{"compound": "(11-20)-oriented BAlNP surface", "space_group": "R3m", "system": "d_slab = 7.9 Å", "method": "HSE06@PBE", "ionization energy [eV]": 5.62}
{"compound": "Ge2CO2", "space_group": "I-4m2", "system": "nanosheet, 2-layer-thick film", "method": "PBE+D3", "ionization energy [eV]": 7.60}
{"compound": "stishovite (SiO2)", "system": "(110) face, d_slab = 11.9 Å", "measured": "SiO2 (amorphous): ionisation energy 9.4 eV", "method": "GGA-PBEsol", "ionization energy [eV]": 8.00}
{"compound": "(100)-oriented ordered Ga0.5Al0.5Sb surface", "space_group": "P-4m2", "system": "d_slab = 19.6 Å", "method": "GGA-PBEsol", "ionization energy [eV]": 4.65}
{"compound": "CdBiO2Cl", "system": "neutral Cd vacancy in a sheet, 20-atom cell", "method": "PBEsol+D3", "ionization energy [eV]": 6.73}
{"compound": "(0001)-oriented alpha-Ga2O3 surface", "space_group": "R-3c", "system": "d_slab = 4.5 Å", "method": "GGA-PBEsol", "ionization energy [eV]": 6.20}
{"compound": "BiSbSeTe2", "space_group": "C2/m", "system": "sheet, 1 layer", "method": "PBE+D3(BJ)", "ionization energy [eV]": 5.11}
{"compound": "BiSbSe2Te", "space_group": "R3m", "system": "nanosheet, thickness 1 layer", "method": "PBE0@PBE", "ionization energy [eV]": 6.20}
{"compound": "AlH3", "space_group": "Pnnm", "system": "(010) surface, 11.0 Å film", "method": "HSE06@PBE", "ionization energy [eV]": 6.96}
{"compound": "In2Ga2Te2SeS", "system": "sheet", "method": "r²SCAN", "ionization energy [eV]": 5.77}
{"compound": "SnSi2Ge3", "space_group": "P3m1", "system": "(11-20) surface, 8.1 Å film, hydrogen-capped", "method": "GGA-PBEsol", "ionization energy [eV]": 4.51}
{"compound": "tetragonal SiS2", "space_group": "I-42d", "system": "(110) surface, 7.8 Å film", "method": "GGA-PBEsol", "ionization energy [eV]": 6.71}
{"compound": "BN", "space_group": "P-6m2", "system": "sheet, 2 layers", "method": "LDA", "remark": "doubtful", "ionization energy [eV]": 6.20}
{"compound": "GeO2", "space_group": "P43212", "system": "(100) surface, 7.5 Å film", "method": "GGA-PBEsol", "ionization energy [eV]": 7.55}
{"compound": "WSeTe", "space_group": "P-3m1", "system": "nanosheet, thickness 1 layer", "method": "PBE+D3(BJ)", "remark": "doubtful", "ionization energy [eV]": 5.25}
{"compound": "(010)-oriented Pb4SnS3Te2 surface", "space_group": "I4mm", "system": "d_slab = 6.2 Å", "method": "r2SCAN+rVV10", "ionization energy [eV]": 3.88}
{"compound": "NaTaO3", "space_group": "Cmcm", "system": "(100) surface, 14.4 Å film", "method": "MS2", "ionization energy [eV]": 7.37}
{"compound": "SnMgO2", "space_group": "Aem2", "system": "nanosheet, 3-layer-thick film", "method": "HSE06@PBE", "ionization energy [eV]": 5.44}
{"compound": "(11-20)-oriented ordered In0.5Ga0.5P0.5As0.5 surface", "space_group": "R3m", "system": "d_slab = 6.2 Å", "method": "HSE06@PBE", "ionization energy [eV]": 5.50}
{"compound": "RbKS3", "space_group": "Cmc21", "system": "(100) surface, 14.7 Å film", "method": "r²SCAN", "ionization energy [eV]": 4.79}
{"compound": "MnWO4", "space_group": "P2/c", "system": "(001) surface, 10.0 Å film", "method": "r²SCAN", "ionization energy [eV]": 5.65}
{"compound": "(110)-oriented CdO surface", "space_group": "F-43m", "system": "d_slab = 10.8 Å", "method": "GGA-PBE", "ionization energy [eV]": 5.65}
{"compound": "GeSiO4", "space_group": "P21/c", "system": "(001) surface, 9.4 Å film", "method": "GGA-PBEsol", "ionization energy [eV]": 7.19}
{"compound": "antifluorite K2O", "space_group": "Fm-3m", "system": "(110) surface, 4.5 Å film", "method": "HSE", "ionization energy [eV]": 2.91}